First-principles data

Ti–O bond cleavage in Ti(OH)₃-OTi(OH)₃ (a cluster model of TiO₂) by H₂O₂ in aqueous solution with the reagent's O–O bond left intact, extra explicit waters: 3, etchant: 1 M, path: new group binds to the metal first | ωB97M-V/SMD//B3LYP-D4 (remark: this method missed its lab check; includes the metal's uptake of water; the metal may hold too few waters; forms with a further bridge, which can be much lower, were left out) | electronic energy of the reactant complex relative to the separated reactants: -59.5 kJ/mol | electronic energy of the first transition state relative to the separated reactants (Ti-O forms): -53.9 kJ/mol | electronic energy of the first intermediate relative to the separated reactants (with the bond whole and a new group other than water on the metal): -65.1 kJ/mol | electronic energy of the second transition state relative to the separated reactants (2 H transfers): -0.2 kJ/mol | electronic energy of the second intermediate relative to the separated reactants (with the bond whole and a new group other than water on the metal): -75.9 kJ/mol | electronic energy of the third transition state relative to the separated reactants (Ti-O forms and H transfer): -61.9 kJ/mol
the aqueous cleavage of the Si-H bond of Si(SiH3)(NH2)(OH)-H (a cluster model of silicon with nitrogen) by HF2⁻, 3 further explicit waters, etchant at 1 mol/L, associative path | ωB97M-V/SMD//B3LYP-D4 (remark: this method missed its lab check) | electronic energy of the reactant complex relative to the separated reactants: -44.7 kJ/mol | electronic energy of the first transition state relative to the separated reactants (Si-F forms): -35.2 kJ/mol | electronic energy of the first intermediate relative to the separated reactants (adduct): -96.5 kJ/mol | electronic energy of the second transition state relative to the separated reactants (Si-O forms and H transfer): -24.4 kJ/mol | electronic energy of the second intermediate relative to the separated reactants (adduct): -57.2 kJ/mol | electronic energy of the third transition state relative to the separated reactants (Si-H breaks and H transfer): -14.9 kJ/mol
the aqueous cleavage of the Ga-O bond of Ga(OH)2(H2O)-OZn(OH)(H2O)2 (a cluster model of an oxide of In, Ga, Zn or Sn, such as IGZO or ITO) by HCl, 3 further explicit waters, etchant at 1 mol/L, its parts already together, a path on which the metal first binds the new group | ωB97M-V/SMD//B3LYP-D4 (remark: this method missed its lab check; includes the metal's uptake of water; the metal may hold too few waters; forms with a further bridge, which can be much lower, were left out) | electronic energy of the reactant complex relative to the separated reactants: -133.3 kJ/mol | electronic energy of the first transition state relative to the separated reactants (Ga-Cl forms): -108.3 kJ/mol | electronic energy of the intermediate relative to the separated reactants (with the bond whole and a new group other than water on the metal): -118.6 kJ/mol | electronic energy of the second transition state relative to the separated reactants (Ga-O breaks): -86.6 kJ/mol | electronic energy of the product complex relative to the separated reactants: -97.4 kJ/mol
cleavage of the Si–N bond of Si(OH)₂-NH in cyclic Si(OH)₂NH(SiH₂NH)₂, a cluster model for silicon nitride, by aqueous OH⁻, extra explicit waters: 3, etchant: 1 M, mechanism: associative | ωB97M-V/SMD//B3LYP-D4 (remark: this method missed its lab check) | electronic energy of the reactant complex relative to the separated reactants: -77.8 kJ/mol | electronic energy of the first transition state relative to the separated reactants (Si-O forms): -26.1 kJ/mol | electronic energy of the intermediate relative to the separated reactants (adduct): -62.1 kJ/mol | electronic energy of the second transition state relative to the separated reactants (Si-N breaks and 2 H transfers): -20.2 kJ/mol | electronic energy of the product complex relative to the separated reactants: -116.5 kJ/mol
the aqueous oxidation of the Si-H bond of SiH(SiH3)2-H (a cluster model of silicon) by HOCl, 3 further explicit waters, etchant at 1 mol/L, one-step oxidation | ωB97M-V/SMD//B3LYP-D4 (remark: this method missed its lab check) | electronic energy of the reactant complex relative to the separated reactants: -19.5 kJ/mol | electronic energy of the transition state relative to the separated reactants (Si-O forms, H-O forms, Si-H breaks, O-Cl breaks and 2 H transfers): 109.8 kJ/mol | electronic energy of the product complex relative to the separated reactants: -380.8 kJ/mol